First-principles data

| crystal | space group | case | functional | remark | result | observed |
|---|---|---|---|---|---|---|
| PbIBr2 | C2/m | - | TASK | - | directionally averaged hole effective mass (harmonic mean) 3.740 m_e | - |
| Rb2CuAuI6 | I4/mmm | - | GGA-PBEsol | - | directionally averaged hole effective mass (harmonic mean) 0.238 m_e | - |
| krypton | P6₃/mmc, no. 194 | at 1 GPa | DFT-LDA | - | directionally averaged hole effective mass (harmonic mean) 1.276 m_e | - |
| SrAs₂O₆ | P3̄1m, no. 162 | at 7.5 GPa | GGA-PBEsol | - | directionally averaged hole effective mass (harmonic mean) 2.869 m_e | - |
| Al₄InSb₄As | I4̄, no. 82 | - | r2SCAN meta-GGA | - | directionally averaged hole effective mass (harmonic mean) 0.195 m_e; polycrystalline shear modulus in the Voigt-Reuss-Hill approximation 32.28 GPa; E_Hill 81.35 GPa; C11 93.14 GPa; C12 34.93 GPa | - |
| CsHI2 | I4/mcm | -0.5% uniaxial strain along [100] | GGA-PBEsol | - | directionally averaged hole effective mass (harmonic mean) 0.819 m_e; total energy per atom referenced to zero strain 0.032 meV per atom; uniaxial tensile stress (negative in compression) -0.050 GPa | - |
| Mg₃Hg₂S₄Se | R3m, no. 160 | +1.5% [112̄0]/[0001] shear strain | r2SCAN meta-GGA | - | directionally averaged hole effective mass (harmonic mean) 0.361 m_e; total energy per atom referenced to zero strain 0.264 meV per atom; shear stress component 0.231 GPa | - |
| AuCuBa₄As₂ | P4/mmm, no. 123 | - | BEEF-vdW | - | directionally averaged hole effective mass (harmonic mean) 0.223 m_e | - |
| In2ScAl5N8 | Cm | - | GGA-PBEsol | doubtful | directionally averaged hole effective mass (harmonic mean) 1.272 m_e | - |
| C₁₂H₁₂S₄ | P2₁/c, no. 14 | at 4 GPa | DFT-LDA | - | directionally averaged hole effective mass (harmonic mean) 0.562 m_e | - |
| beta-stannous selenide | Cmcm, no. 63 | -3% isotropic strain within the (001) plane | r2SCAN meta-GGA | doubtful: the gap is so narrow that the bands may be inverted | directionally averaged hole effective mass (harmonic mean) 0.093 m_e | unstrained SnSe (orthorhombic, Pnma): hole mass 0.15 m_e (density-of-states) |
| C₁₀H₁₆N₂O₂ | P1̄, no. 2 | at 1 GPa | r2SCAN+D4 | doubtful | directionally averaged hole effective mass (harmonic mean) 4.657 m_e | - |
| AlGeTe₃ | P3̄1m, no. 162 | - | AK13 | doubtful | directionally averaged hole effective mass (harmonic mean) 0.405 m_e | - |
| Pb₅Se₂I₆ | C2/m, no. 12 | - | rev-vdW-DF2 | - | directionally averaged hole effective mass (harmonic mean) 1.379 m_e | - |
| Ag2ZnGeS2Se2 | Fmm2 | - | MGGAC | doubtful | directionally averaged hole effective mass (harmonic mean) 0.447 m_e | - |
| Al₂PSb | I4̄2d, no. 122 | [100] axis strained uniaxially by -0.8% | r2SCAN meta-GGA | - | directionally averaged hole effective mass (harmonic mean) 0.350 m_e; total energy per atom referenced to zero strain 0.369 meV per atom; uniaxial tensile stress (negative in compression) -0.598 GPa | - |